Calculated properties

Calculations on a surface Hf atom (bonded to 6 O, and to Cl of the adsorbate; 1.4 Å below the adsorbate-free surface's top heavy atom; one of 4 alike) beside intact adsorbed HfCl4 on bare ($\bar{1}$11) surface of monoclinic HfO$_{2}$ (surface coverage 0.76 nm⁻²) with PBEsol ΔSCF on r2SCAN+rVV10 geometries (remark: its lab check passed, but had no case like this; partly dissociated, with a bond stretched by over 18%; its calibration, in a metal, may not carry over; less sure for a transition metal in a compound) yield an E$_{B}$(Hf 4f7/2) (adsorbate-free surface E$_{vac}$ = 0, calibrated to one experimental line) of 21.25 eV.